| formula | system | method | remark | result |
|---|---|---|---|---|
| clean (110) surface of molybdenum | reaction Hf(NMe2)4 → C8H23HfN4* + H* (by C-H scission; Hf(NMe2)4 = tetrakis(dimethylamido)hafnium) at a full inhibitor layer of 3-hexyne (bound by hexyne → C6H9* + ½ H2; 3.3 per nm²), A = 1.54 nm² per cell | rev-vdW-DF2//r²SCAN+rVV10 | not checked against measurements; a product has no bond to the surface, and might desorb | reaction energy (from the separated reactants to the adsorbed products) 0.27 eV |
| gaseous SiF2(NHtBu)⁺ | cation of: (tert-butylamido)difluorosilicon | ωB97M-V//ωB97X-D3(BJ) | - | ground-state spin multiplicity 1 |